Computed values

B2 AgY was studied in r2SCAN meta-GGA, where its net magnetization equals 0.0 μB per atom.
Cs2KAlCl6 in Fm-3m was studied in r2SCAN+rVV10, where its net magnetization equals 0.0 μB per atom.
AgCaBr3 in R-3c was studied in r2SCAN+rVV10, where its net magnetization equals 0.0 μB per atom.
AgAsSe in P-3m1 was studied in r2SCAN+rVV10, where its net magnetization equals 0.0 μB per atom.